NaLiCuF4 (sodium lithium copper fluoride) (space group No. 74) was studied in HSE06, where its calculated minimum direct band gap equals 4.18 eV. Within HSE06, FrSmO2 (francium samarium oxide) (space group No. 166) (remark: 4f levels left out) is found to have a calculated minimum direct band gap of 3.87 eV, a calculated band gap with SOC of 3.67 eV and a calculated direct band gap with SOC of 3.78 eV. TlCuHfS3 (space group Cmcm) was studied in HSE06, where its calculated minimum direct band gap equals 1.77 eV, its calculated band gap with SOC equals 1.74 eV and its calculated direct band gap with SOC equals 1.76 eV. Within HSE06, Na3VBr6 (sodium vanadium bromide) (space group No. 5) is found to have a calculated minimum direct band gap of 2.79 eV. Within r2SCAN+rVV10, CsLiHgSe2 (cesium lithium mercury selenide) (space group No. 119) is found to have a calculated minimum direct band gap of 1.30 eV and a calculated band gap with SOC of 1.22 eV. Within HSE06, V3SeI7 (space group P1) is found to have a calculated minimum direct band gap of 1.45 eV. Within GW (G0W0 from r2SCAN), BaPd2S4 (barium palladium sulfide) (space group No. 11) is found to have a calculated minimum direct band gap of 1.88 eV, a quasiparticle weight at the valence band maximum of 0.73, a QP renormalization factor Z_CBM of 0.74, a calculated band gap with SOC of 1.74 eV and a calculated direct band gap with SOC of 1.82 eV. C12H22Cl2MgN10O6 (space group No. 2) was studied in HSE06, where its calculated minimum direct band gap equals 4.04 eV and its calculated band gap with SOC equals 3.95 eV.